First-principles data

PW91 predicts that NbTaLi2O6 (#83) has a conduction-band effective mass of 0.46 mₑ.
AM05 predicts that GaAlAs2 (Pmc21) (remark: doubtful) has a conduction-band effective mass of 0.09 mₑ.
PBEsol gives Ga2AlSb3 (I-4m2) (-3% biaxial strain in the (001) plane, other dimensions held) (remark: without LO-TO splitting) a highest Γ-point phonon frequency of 353 1/cm.
PBE gives Si2CGe (R3m) a DOS within ~0.2 eV of E_F of 0.214 states/eV per atom.
r2SCAN predicts that Hg2BaPAs (#99) (at the lattice parameters of BaSn2PAs) has a computed bandgap of 0.00 eV.
PBE predicts that LiBiO3 (R-3c) has a conduction-band effective mass of 0.57 mₑ.
SevenNet-0 (machine-learned potential) gives Mg4Zn4S5Se3 (R3m) an elastic tensor component C44 of 19.39 GPa, a ν_VRH of 0.324, a v_L (polycrystal) of 5.045 km s⁻¹, an aggregate shear-wave velocity V_S of 2.575 km s⁻¹ and a θ_D^el of 302.2 K.
PBEsol gives NiPtCo (#44) a computed bandgap of 0.00 eV.